## TaCoMo (space group #74), 1/1 superlattice
DFT-PBEsol results
energy of formation: -0.1 eV/atom

## CsRb3Pt2Bi2Sb2 (space group Amm2), 1 + 1 superlattice
PET-OMat-S (machine-learned potential) results
energy of formation: -0.4 eV/atom

## HgCdS2 (space group #8)
AM05 results
remark: doubtful: it includes the strain energy of another functional's geometry
energy of formation: -0.4 eV/atom

## Cs2BaSrSb2 (space group #49), 1/1 superlattice
WC results
remark: doubtful: it includes the strain energy of another functional's geometry
energy of formation: -0.8 eV/atom

## Ir4GaSn2Pb (space group #187), 1/1 superlattice
vdW-DF-cx results
remark: doubtful: it includes the strain energy of another functional's geometry
energy of formation: 0.1 eV/atom

## RuSn2 (space group I4/mcm)
RPA@r2SCAN results
energy of formation: -0.2 eV/atom

## Mg4Ag6InHg (space group #10), 1/1 superlattice
DFT (LDA) results
remark: doubtful: it includes the strain energy of another functional's geometry
energy of formation: -0.2 eV/atom

## antiperovskite Ba3SnO
PBEsol+D3 results
energy of formation: -1.5 eV/atom

## WNiRh (space group C2/m), 2 + 2 superlattice
DFT-PBEsol results
energy of formation: -0.2 eV/atom

## Sc2B (space group Fd-3m)
DFT-PBEsol results
energy of formation: 0.0 eV/atom

## Cu3AsSe2S2 (space group P-42m), 2 + 2 superlattice
MACE-MPA-0 (machine-learned potential) results
energy of formation: -0.2 eV/atom

## NbAl (space group P4/mmm)
RPA@r2SCAN results
energy of formation: -0.3 eV/atom